First-principles data

Crystal, Case, Functional, Remark, Result
"aqueous reaction of the H2PO4⁻ anion with Zn(OH)(H2O)2-OZn(OH)(H2O)2 (a model cluster for oxides of In, Ga, Zn or Sn, including IGZO and ITO) that breaks the Zn-O bond", "extra explicit waters: 3, etchant: 1 M, path: new group binds to the metal first", LC-ωPBE-D3(BJ)/SMD//B3LYP-D4, "this method missed its lab check; in ωB97M-V/SMD it lies below a neighboring minimum, so is no barrier from that side; includes the metal's uptake of water; the metal may hold too few waters; forms with a further bridge, which can be much lower, were left out", ΔG(separated reactants → TS2) at 25 °C (H transfer) -32.5 kJ mol⁻¹
aqueous cleavage of the Ti-N bond of Ti(OH)3-NHTi(OH)3 (a cluster model of the oxidised surface of a nitride of Ti) by NH2OH (by its O), "extra explicit waters: 3, etchant: 1 M, path: new group binds to the metal first", ωB97M-V/SMD//B3LYP-D4, "this method missed its lab check; no saddle was found, so a constrained structure stands in for it; includes the metal's uptake of water; the metal may hold too few waters; forms with a further bridge, which can be much lower, were left out", ΔG(isolated reactants → transition state 2) for cleavage of the Ti–N bond at 25 °C -18.4 kJ mol⁻¹